DFT-r2SCAN gives the 12 Zn atoms in amorphous Ga-Zn oxide (Ga:Zn = 5:1) (defect-free, quenched sample 3) (remark: not checked against measurements; a learned potential made the glass) a σ of the initial-state Zn 1s CLS over atoms of 0.21 eV, a minimum minus mean Zn 1s binding energy in the initial-state approximation of -0.40 eV and a largest positive deviation of the initial-state Zn 1s core-electron binding energy (CEBE) from its mean over the atoms of 0.49 eV.